Computed values

crystal, system, functional, result
Ga(NH₂)₂(NH₃)-NHGa(NH₂)₂(NH₃) (solvent: water), "pre-attack state, target bond denoted by the dash", ωB97M-V/SMD//B3LYP-D4, Wiberg bond index (WBI) for the Ga-N bond to the departing group 0.47; IAO charge on the central Ga atom 1.19 e; IAO atomic charge on the departing N atom -0.95 e; E_HOMO -8.627 eV; ε_LUMO (orbital may be diffuse) 0.492 eV
"first TS of the aqueous GaCl₂(H₂O)-NH₂ + HCl reaction (Ga-N bond breaking, cluster model of GaN)", "3 further explicit waters, etchant at 1 mol/L, its parts already together, a path on which the metal first binds the new group; at this point: Ga-Cl forms", ωB97M-V/SMD//B3LYP-D4, Wiberg bond index (WBI) for the Ga-N bond to the departing group 0.45; Wiberg bond index of the forming Ga–Cl bond 0.24